DFT results

| crystal | symmetry | system | functional | remark | result |
|---|---|---|---|---|---|
| VSn4S6Se4 | P3m1 | - | BEEF-vdW | - | enthalpy of formation -0.43 eV/atom |
| MgHf₄N₅ | Immm | - | MS-PBEl | - | density of states N(E) averaged over approximately E_F ± 0.2 eV 0.209 states/eV per atom |
| Hg8Te3Se5 | Cm | - | rVV10 | - | mass density 7.849 g/cm³; mean nearest-neighbour distance 2.685 angstrom; lattice parameter along the a axis 14.43 angstrom; b-axis lattice constant 9.289 angstrom; c-axis lattice parameter 8.982 angstrom; ∠(a, c) of the conventional cell 123.1 ° |
| Fe₃CoMnNi | P4mm | (001) biaxial strain, ε = +0.8% | PBEsol+SOC | - | density of states N(E) averaged over approximately E_F ± 0.2 eV 1.352 states/eV per atom; maximum atom-resolved spin moment 2.719 Bohr magnetons; maximum absolute site-resolved orbital moment m_orb 0.066 Bohr magnetons |
| Mg₈SeTe₇ | Fmm2 | (100) biaxial strain, ε = +1.5% | r2SCAN+D3(BJ) | - | m_e* 0.21 m₀ |
| Mg2GeTe4 | I-42m | - | rVV10 | - | volume per atom 35.4 Å³ per atom |
| MgSiS₃ | C2/c | - | HSE06 | doubtful: it includes the strain energy of another functional's geometry | enthalpy of formation -0.99 eV/atom |
| Cu₂HgSiSeS₂Te | Cm | +3% strain applied along the [001] axis | HSE06 | - | calculated band gap E_g 1.15 eV |